Simulation summary

Formula & Space group & Method & Calculated electronic band gap [eV] \\
\hline
GaTiSbO$_6$ & P4$_2$nm & r²SCANh & 3.1 \\